NaPb$_6$Sn [#225]; r2SCAN+rVV10; net magnetization 0.00 μB per atom